{"formula": "Pd6CuGa", "sg": "P4/mmm", "xc": "r2SCAN", "interband ε2 (3 eV)": 9.8, "interband ε2 (5 eV)": 6.4}
{"formula": "Ga8Pd3Y3", "sg": "#12", "xc": "r2SCAN", "interband ε2 (0.5 eV)": 55, "interband ε2 (0.75 eV)": 49, "interband ε2 (1 eV)": 44, "interband ε2 (1.25 eV)": 36, "interband ε2 (1.5 eV)": 35, "interband ε2 (2 eV)": 23}